First-principles data

According to r2SCAN+rVV10, RbHgScCl6 (P-31c) has an electric field gradient Vzz at Rb of -1.55 ×10²¹ V/m², an EFG asymmetry (Rb) of 0.00, an abs(CQ) for Rb of 5.02 MHz, a highest ν_NQR(Rb) of 2.51 MHz, an electric field gradient Vzz at Sc of -0.42 ×10²¹ V/m² and an EFG asymmetry (Sc) of 0.00.
According to r2SCAN+rVV10, cubic Cs3Pb4Cl12 (Im-3) has a volume-specific absorption cross-section σ_abs/V of a small sphere in H₂O (400–700 nm) of 3.6 μm²/μm³ and a volume-specific absorption cross-section σ_abs/V of a small sphere in H₂O (700–1350 nm) of 1.5 μm²/μm³.
According to r²SCAN, monoclinic Ag2UV2Se6 (C2/m) has a U magnetic moment of 1.81 μB and a V magnetic moment of 2.01 μB.
At the r²SCAN level, orthorhombic Pd8In2Ge (Immm) shows a L* of 82, a CIELAB red-green coordinate a* of 1, a CIELAB b* of 6 and a CIELAB chroma C* of 6.
According to r²SCAN, tetragonal Y2FeCo3Si4 (P-4m2) has an enthalpy of formation of -0.7 eV atom⁻¹.
At the r²SCAN level, monoclinic Ca3LaIr (C2/m) shows an enthalpy of formation of -0.3 eV atom⁻¹.
According to r²SCAN, orthorhombic TiCoGe2 (Pbam) has a C11 of 243 GPa, a C12 of 85.5 GPa, a C13 of 94.0 GPa, a C22 of 255 GPa, a C23 of 106 GPa and a C33 of 331 GPa.
According to r2SCAN+U, rhombohedral CoMnCr2O6 (R3) has a volume per atom of 10 Å3/atom.
At the HSE level, orthorhombic KAg3F6 (Cmmm) shows a computed band gap Eg of 0.0 eV.
At the r2SCAN+U shifted to the HSE06 gap level, rhombohedral CrSb3(PO4)6 (R3) shows a long-wavelength refractive index of 1.65, an optical dielectric constant of 2.73, a RI at 589 nm of 1.67, a Δn (long-wavelength limit) of 0.011, a birefringence at 589 nm of 0.012 and an Abbe coefficient of 54.
According to r²SCAN, tetragonal Sr2MgZn (P4/mmm) has an enthalpy of formation of -0.1 eV atom⁻¹.
According to r2SCAN+rVV10, BaGa2Cl8 (P2/c) has a VBM-referenced center of mass of the occupied Cl 3p partial DOS of -1.21 eV.
At the r2SCAN+rVV10 level, HgAt3 (C2) shows an average Bader volume per Hg atom of 28.7 Å3 and an average Bader volume per At atom of 48.1 Å3.
At the r²SCAN level, orthorhombic YMnGe (Pnma) shows a magnetization M of 0.0 μB/atom.
At the r²SCAN level, trigonal SrIrSiO6 (P312) shows a θCW of -366 K.
According to r²SCAN, triclinic Ni8PdP2 (P-1) has a reflectivity for light of wavelength 450 nm of 50 %, a reflectivity for light of wavelength 550 nm of 57 %, a reflectivity for light of wavelength 633 nm of 59 % and a reflectivity for light of wavelength 650 nm of 60 %.